α-Hg₂MoO₄
functional: r²SCAN+D4
density: 8.23 g/cm³
energy above competing phases: -23 meV/atom

GeF₃ [No. 148]
functional: r²SCAN
density: 3.96 g/cm³
energy above competing phases: 14 meV/atom
cohesive energy: 4.05 eV/atom